Simulation summary

Crystal	Symmetry	Method	Remark	Energy change from FM to the most stable non-FM ordering [meV per magnetic atom]
Ba2FeOsO6	Fm-3m	r2SCAN+U	-	-118
triclinic FeTi2VO7	P-1	r2SCAN+U	-	-97
trigonal Gd2YH4	P-3m1	DFT (r2SCAN)	-	-17
cubic Cs2CoMnF6	Fm-3m	r2SCAN+rVV10	-	-55
tetragonal CrVWO6	P42nm	r2SCAN+U	-	-6
La4Cr3Ru3O18	P-3	DFT (r2SCAN)	-	-265
rhombohedral LiVTc2O6	R3	r2SCAN+U	-	-129
triclinic Mn2VO4	P-1	DFT (r2SCAN)	-	-45
tetragonal CrO	P42/mmc	r2SCAN+U	-	-275
tetragonal Gd2GaGe2	P4/mbm	DFT (r2SCAN)	-	-25
cubic MgMnRh2	Fm-3m	DFT (r2SCAN)	-	-147
6H-SrIrO3	-	DFT (r2SCAN)	-	5
monoclinic Fe2VO5	C2/c	r2SCAN+U	-	-71
orthorhombic MnO2	Pbcn	DFT (r2SCAN)	-	-47
cubic NdRh6InB2	Fm-3m	DFT (r2SCAN)	4f moments left out; the magnetic order is undecided	2
triclinic Cs3NiO2(O2)2	P-1	r2SCAN+U	-	8